DFT results

With r²SCAN+rVV10 on r²SCAN geometries, we obtain for the recoil ejection of Cl from the surface of non-crystalline HfO2 bearing 6.7 OH nm⁻², then with Cl in place of OH at 5.0 nm⁻² (Cl recoil perpendicular to and away from the surface, site 2.01 Å below the outermost atom, 3 Cl–Hf surface bonds, cell area 1.19 nm², 0 K) (remark: not checked against measurements; a learned potential made the glass) an energy required to fully detach neutral Cl without re-optimisation of any atomic positions of 5.80 eV.

Calculations on the recoil ejection of SiCl2 from the surface of Cl-substituted α-quartz SiO2(0001) (9.7 geminal silanols nm⁻² before, 6.3 nm⁻² OH → Cl) (COM kick to SiCl2 along the outward normal, 2 Si-O bonds to slab, group's Si at depth 3.86 Å from topmost atom, A_cell = 1.44 nm², T = 0 K) with PBEsol on r²SCAN geometries (remark: not checked against measurements) yield an unrelaxed removal energy of neutral SiCl2 (all atoms fixed) of 10.18 eV.

With HSE06 on r²SCAN geometries, we obtain for the recoil ejection of Si from the surface of pristine Si(100) in the p(2×2) buckled-dimer reconstruction after an uptake of 10.2 Cl atoms nm⁻² (kick along the outward normal to the Si atom and not to its ligands, which has 1 Si-Si and 3 Si-Cl bonds to the surface or its ligands and lies 1.03 Å below the highest atom, 1.18 nm² cell at 0 K) (remark: the same calculation in r2SCAN missed its lab check on differences between elements' cohesive energies) an energy required to fully detach neutral Si without re-optimisation of any atomic positions of 13.10 eV.

With HSE06 on r²SCAN geometries, we obtain for the recoil ejection of Si from the surface of rearranged form of bare β-Si3N4(0001) (kick along the outward normal to the Si atom, which has 4 Si-N bonds to the surface and lies 0.61 Å below the highest atom, 1.50 nm² cell at 0 K) (remark: not checked against measurements) an energy required to fully detach neutral Si without re-optimisation of any atomic positions of 14.87 eV.

Calculations on the recoil ejection of AlF from the surface of (111) surface of aluminum, initially bare, with 4.8 fluorine atoms added per square nanometer (COM kick to AlF along the outward normal, 3 Al-F bonds to slab, group's Al at depth 1.63 Å from topmost atom, A_cell = 0.83 nm², T = 0 K) with r2SCAN meta-GGA (remark: this method missed its lab check on differences between elements' cohesive energies) yield an unrelaxed removal energy of neutral AlF (all atoms fixed) of 6.84 eV.

With r2SCAN meta-GGA, we obtain for the recoil ejection of Al from the surface of OH-bearing amorphous Al2O3, rearranged (Al recoil perpendicular to and away from the surface, site 3.04 Å below the outermost atom, 4 Al–O surface bonds, cell area 1.11 nm², 0 K) (remark: not checked against measurements; a learned potential made the glass) an energy required to fully detach neutral Al without re-optimisation of any atomic positions of 16.86 eV.

Calculations on the recoil ejection of MoS from the surface of (110) surface of molybdenum, initially bare, with 7.2 sulfur atoms added per square nanometer (outward kick normal to the surface on all of MoS including shared ligands, 10 Mo-Mo, 1 Mo-S, 3 S-Mo bonds to the surface, Mo 1.72 Å below the highest atom, A = 0.84 nm², T = 0 K) with r2SCAN meta-GGA (remark: this method missed its lab check on differences between elements' cohesive energies) yield an unrelaxed removal energy of neutral MoS (all atoms fixed) of 10.22 eV.